## hafnium tungstate in C2/c, monoclinic
r2SCAN+rVV10 results
volume: 13 Å³ per atom

## I-copper tungsten selenide
vdW-DF-cx results
volume: 23 Å³ per atom

## intermetallic Fe<sub>2</sub>Ni<sub>3</sub> in C2/m, monoclinic, (31-1) face
r²SCAN results
work function: 4.9 eV

## type-I clathrate Ge<sub>19</sub>Sb<sub>4</sub>I<sub>4</sub>, (110) face
r²SCAN results
ionization energy: 5.5 eV

## CaCdO<sub>2</sub> (calcium cadmium oxide) in P4/mmm, tetragonal
r²SCAN results
volume: 13 Å³ per atom

## AgHg<sub>2</sub>InTe<sub>4</sub> (silver mercury indium telluride) in I-42m, tetragonal, (110) face
r2SCAN+rVV10 results
surface energy: 0.3 J/m²

## La2Te in I4/mmm
r2SCAN+rVV10 results
width of the hyperbolic range of photon energy: 0.00 eV
chroma C*: 19
lightness L*: 79
redness a*: -3
yellowness b*: 18.9
least plasma energy over polarisations: 2.14 eV

## Ba<sub>7</sub>In<sub>3</sub>O<sub>2</sub> (barium indium oxide) in Cmmm, orthorhombic
r2SCAN+rVV10, from the optical spectrum results
plasma energy of the free electrons: 1.78 eV

## intermetallic Li<sub>2</sub>SrBi<sub>2</sub> in P4/nmm, tetragonal, (110) face
r2SCAN+rVV10 results
surface energy: 0.7 J/m²

## Ni<sub>4</sub>SnSb<sub>12</sub> (nickel tin antimonide) in Im-3, cubic
r²SCAN results
density: 7.61 g/cm³
energy above competing phases: 74 meV/atom
cohesive energy: 3.13 eV/atom
states at Fermi level: 0.55 per eV per atom

## BaMg<sub>4</sub>Si<sub>3</sub> (barium magnesium silicide) in P4/mmm, tetragonal
r²SCAN results
magnetic moment: 0.0 μB per atom

## La<sub>3</sub>Mo<sub>2</sub>O<sub>10</sub> (lanthanum molybdenum oxide) in P1, triclinic
derived from Berry phases for the Born charges (r2SCAN+U) results
largest principal Born charge of Mo: 6.87 e